Simulation summary

| formula | space group | system | theory | remark | result |
|---|---|---|---|---|---|
| ScZr2PS4 | R-3m | - | r²SCAN | - | shear modulus μ 20 GPa; elastic modulus (E) 52 GPa |
| orthorhombic Cs3LiMgGaAs3 | Aem2, #39 | - | HSE06+D3 | - | calculated minimum direct energy gap 1.62 eV; calculated E_gap with SO coupling 1.47 eV; D_calc 4.83 g/cm3; decomposition energy ΔEd (compound minus competing phases) 29 meV per atom |
| tetragonal Sc2Ti3C2N3 | I4/mmm, #139 | - | r²SCAN | - | shear modulus μ 192 GPa; elastic modulus (E) 455 GPa |
| thallium iridate pyrochlore | - | - | r²SCAN | - | volume per atom 12.1 A^3/atom |
| wurtzite magnesium telluride | P6_3mc, #186 | - | a fit to the RPA's screening (on r2SCAN's bands) | - | reciprocal screening length 1.09 Å⁻¹ |
| hexagonal Ti3WC4 | P6_3mc, #186 | Cu at infinite dilution | r²SCAN | - | solution energy of Cu relative to its pure element 3.14 eV; Cu dissolution enthalpy under solute-saturated conditions 3.14 eV; relaxation volume of the Cu solute 8.8 Å³; ΔH_sol(saturation) − ΔH_sol(elemental reference) 0.00 eV |
| RbMg2AsI2 | P-4m2 | - | r2SCAN+rVV10 | - | ΔHf -1.09 eV atom⁻¹ |
| rhombohedral AlCrO3 | R-3, #148 | - | r²SCAN | - | ΔHf -2.85 eV atom⁻¹ |
| rhombohedral magnesium indium telluride (MgIn2Te4) | R-3m, #166 | - | HSE06+D3 | - | calculated band gap 1.10 eV |
| BiGaO3 | Pcca | - | r²SCAN | - | D_calc 7.79 g/cm3; decomposition energy ΔEd (compound minus competing phases) 16 meV per atom; energy of cohesion 4.41 eV atom⁻¹ |
| trigonal In2(CN2)3 | P312, #149 | interstitial silver atom | r²SCAN | may include the filling of a band | binding energy for single-Ag insertion -0.62 eV |
| orthorhombic Fe2GaB2 | Cmmm, #65 | - | r²SCAN | - | largest local moment 1.57 Bohr magnetons; volume magnetization μ0M 0.77 T; absolute value of the spin polarization at EF 39 %; magnetic energy difference ΔE = E_other − EFM (lowest-energy other order) 6 meV per magnetic atom |
| cubic strontium titanium oxide | - | ion: H, by: interstitial, directions: 3 | a search for hops corrected in HSE06 (with a learned potential, which alone relaxed some or all structures) | - | 3D migration barrier of interstitial H (HSE06) 0.33 eV |
| tetragonal Ca2Sn5Te8 | P4/mmm, #123 | - | r²SCAN | - | volume per atom 33.1 A^3/atom |
| orthorhombic Mo2OsIrN(100) slab | Pmma, #51 | sites: 1 | RPA, on RPBE's structures | - | adsorption energy ΔE_ads of N at the random-phase approximation (RPA) level -0.55 eV; adsorption energy ΔE_ads of O at the random-phase approximation (RPA) level -0.20 eV; nitrogen adsorption energy minus oxygen adsorption energy within the random-phase approximation (RPA) -0.35 eV |
| tetragonal Pb2MgNb2O10 | P4_2/mnm, #136 | - | r²SCAN | - | magnetic moment per atom 0.00 μB/atom |
| trigonal RhZr4Te8 | P-3m1, #164 | - | r²SCAN | - | magnetic moment per atom 0.00 μB/atom |
| orthorhombic Ni2Pd4Pt3 | Cmmm, #65 | - | r²SCAN | - | D_calc 14.69 g/cm3; decomposition energy ΔEd (compound minus competing phases) 0 meV per atom; energy of cohesion 4.84 eV atom⁻¹; DOS at EF 0.78 per eV per atom |
| Ti3Se2S2 | C2/m | - | r²SCAN | - | shear modulus μ 47 GPa; elastic modulus (E) 115 GPa |
| Zn6SbBrO12 | R-3 | - | HSE | - | calculated band gap 2.03 eV |
| tetragonal LiBaGa2AlN4 | I4/m, #87 | - | TASK | - | calculated energy difference ΔEg between the smallest direct and fundamental band gaps in TASK 0.00 eV |
| orthorhombic CsNaSbClF6 | Cmc2_1, #36 | - | derived from HSE06, and from the study of self-trapping (r2SCAN, with the carrier's self-interaction removed), with any spin-orbit correction | - | calculated bandgap with any SOC correction, minus the depth of the electron polaron level 2.37 eV |
| orthorhombic CuGePS | Pca2_1, #29 | - | r²SCAN | - | bulk modulus K 85 GPa |
| orthorhombic KNa2CuGe3Si | Pmn2_1, #31 | - | r²SCAN | - | bulk modulus K 27 GPa |